Task: estimate the DFT (PBEsol) result for an isolated sheet of ordered Hf₀.₅Ti₀.₅SSe (strained +3% along both in-plane axes).
Answer: calculated direct band gap 0.337 eV

Q: What does SevenNet-l3i5 (machine-learned potential) give for Mg₂SnTiO₆ [P4mm]?
A: The min. optical phonon freq. at Γ (imag. as negative) is -104.6 cm⁻¹.

Task: estimate the DFT (PBEsol) result for Zn₃Al₂Ge₃N₈ [Pm] (uniaxial strain ∥ [100]: -2.4%).
Answer: mean atomic volume 11.4 Å^3/atom

Task: estimate the GFN1-xTB (tight binding) result for ordered MoS₁.₅Se₀.₅ [P3m1] (remark: doubtful: it relaxed to a cell whose proportions differ from the given one's by over 8%).
Answer: calculated direct band gap 0.941 eV

Q: What does PBE+D3(BJ) give for Ta₂WReS₈ [Pmm2]?
A: The enthalpy of formation is -1.03 eV/atom.

Q: What does CHGNet 0.3.0 (machine-learned potential) give for ordered Sc₀.₄In₀.₄Al₀.₂N [C2/m] (uniaxial strain ∥ [010]: -0.75%)?
A: The mean atomic volume is 11.5 Å^3/atom.

Q: What does DFT (PBE) give for CoNi3Si4 [R3] (+2% biaxial strain in the (0001) plane, other dimensions held)?
A: The density of electronic states g(E) within roughly 0.2 eV on either side of the Fermi level is 0.347 states/eV per atom, the E_strain is 11.68 meV/atom and the half-trace of the in-plane stress tensor (compression negative) is 7.812 GPa.

Q: What does r2SCAN+D3(BJ) give for antimony(III) telluride [R3̄m] (biaxial ε∥ = +1%, (0001) plane)?
A: The E_strain is 1.463 meV/atom and the half-trace of the in-plane stress tensor (compression negative) is 0.727 GPa.

Q: What does PBE+D4 give for AgLi₂Sb [Fm3̄m]?
A: The enthalpy of formation is -0.40 eV/atom.

Q: What does PET-OMat-S (machine-learned potential) give for Al₃PAs₂ [Cm]?
A: The mean atomic volume is 22.6 Å^3/atom.

Task: estimate the DFT (PBEsol) result for an isolated sheet of NdLaBr₄.
Answer: length of lattice vector a 3.646 Å, b 7.337 Å, mean nearest-neighbor separation 3.101 Å and distance between the outermost atomic planes 3.425 Å

Q: What does PBE+D3 give for InAlAsN [Pmm2] (biaxial ε∥ = -1.5%, (001) plane) (remark: doubtful: the k-mesh, or the interpolation on it, may be too coarse)?
A: The density of electronic states g(E) within roughly 0.2 eV on either side of the Fermi level is 0.268 states/eV per atom.